DFT results

Compound	Case	Method	Remark	Result
surface reaction Pt(CH₃)(CO)₂(a) → Pt(CH₃)(CO)(a) + CO(a) over Si-terminated PtSi(011) (axes b < a < c)	-	r2SCAN+rVV10//rev-vdW-DF2	the same calculation in rev-vdW-DF2 missed its lab check	forward activation barrier from the adsorbed reactant 0.27 eV
rhombohedral indium monoselenide	Al in an interstitial position	DD-RSH-CAM + a hydrogenic model with r2SCAN's band mass	a lower state may be missing; the guest may have taken a host atom's site; this method missed its lab check	E(1+/0) - E_VBM 1.43 eV; E_CBM - E(1+/0) 0.02 eV